a-SiO2 (4.1 OH/nm²), MoF6 adsorbed on a full inhibitor layer of acetic acid (bound by AcOH + OH* → C2H3O2* + H2O; 3.4 per nm²), 1.45 nm² cell | r²SCAN+rVV10 (remark: one patch of a glass that a learned potential made; the slab has a lower form) | shortest Mo–O distance between the molecule and an inhibitor (Mo in the molecule, O in the inhibitor): 2.27 Å | z(Mo, precursor) − z(top heavy atom, undisturbed layer): -0.5 Å | q_Bader of the adsorbed molecule: -0.16 e
Si(100)-(2×1), with one H on each dimer atom, MoO2Cl2 adsorbed on a full inhibitor layer of butylphosphonic acid (bound by BuPO3H2 + H* → PC4H10O3* + H2; 5.1 per nm²), less one molecule per cell,, 1.18 nm² cell | r²SCAN+rVV10 | shortest Mo–O distance between the molecule and an inhibitor (Mo in the molecule, O in the inhibitor): 2.16 Å | z(Mo, precursor) − z(top heavy atom, undisturbed layer): -1.9 Å
amorphous Al2O3 with 7.2 OH per nm², MoCl5 adsorbed on a full inhibitor layer of CF3COOH (bound by CF3COOH + OH* → C2O2F3* + H2O; 3.6 per nm²), 1.11 nm² cell | r²SCAN+rVV10 (remark: one patch of a glass that a learned potential made; the slab has a lower form) | shortest Mo–O distance between the molecule and an inhibitor (Mo in the molecule, O in the inhibitor): 2.11 Å | shortest adsorbate–surface Cl–Al distance (Cl of the adsorbate, Al of the surface): 2.34 Å | z(Mo, precursor) − z(top heavy atom, undisturbed layer): -0.6 Å | q_Bader of the adsorbed molecule: -0.03 e
bare (110) face of tungsten, MoOF4 adsorbed on a full inhibitor layer of acetic acid (bound by AcOH → C2H3O2* + ½ H2; 7.4 per nm²), 1.48 nm² cell | r²SCAN+rVV10 (remark: the adsorbed precursor is ionized, so this holds only at about one per cell) | shortest Mo–O distance between the molecule and an inhibitor (Mo in the molecule, O in the inhibitor): 2.78 Å | z(Mo, precursor) − z(top heavy atom, undisturbed layer): 2.7 Å | q_Bader of the adsorbed molecule: -0.60 e
a-Si3N4 with 4.3 NH2/nm² and 4.3 NH/nm², MoO2Cl2 adsorbed on a full inhibitor layer of acetylacetone (enol) (bound by Hacac + NH2* → C5H7O2* + NH3; 3.4 per nm²), 1.16 nm² cell | r²SCAN+rVV10 (remark: one patch of a glass that a learned potential made; the slab has a lower form) | shortest Mo–O distance between the molecule and an inhibitor (Mo in the molecule, O in the inhibitor): 2.17 Å | z(Mo, precursor) − z(top heavy atom, undisturbed layer): 1.1 Å | q_Bader of the adsorbed molecule: -0.14 e
OH-terminated a-WO3 (4.1 OH/nm²) as a model for tungsten native oxide, MoO2Cl2 adsorbed on a full inhibitor layer of acetic acid (bound by AcOH + OH* → C2H3O2* + H2O; 3.4 per nm²), 1.46 nm² cell | r²SCAN+rVV10 (remark: one patch of a glass that a learned potential made) | shortest Mo–O distance between the molecule and an inhibitor (Mo in the molecule, O in the inhibitor): 2.28 Å | z(Mo, precursor) − z(top heavy atom, undisturbed layer): -0.6 Å | q_Bader of the adsorbed molecule: -0.08 e
amorphous TiO2 with 4.1 OH per nm², MoCl5 adsorbed on a full inhibitor layer of acetic acid (bound by AcOH + OH* → C2H3O2* + H2O; 4.1 per nm²), 1.46 nm² cell | r²SCAN+rVV10 (remark: one patch of a glass that a learned potential made) | shortest Mo–O distance between the molecule and an inhibitor (Mo in the molecule, O in the inhibitor): 2.15 Å | z(Mo, precursor) − z(top heavy atom, undisturbed layer): 1.6 Å | q_Bader of the adsorbed molecule: -0.11 e